Simulation summary

Task: estimate the r2SCAN meta-GGA result for hexagonal YMgTl (P63mc).
Answer: density 6.96 g/cm³, energy above competing phases 50 meV/atom, cohesive energy 3.04 eV/atom and states at Fermi level 0.23 per eV per atom

Task: estimate the r2SCAN meta-GGA result for tetragonal PdSb2O6 (P42/mnm).
Answer: density 6.89 g/cm³, energy above competing phases -3 meV/atom and cohesive energy 4.15 eV/atom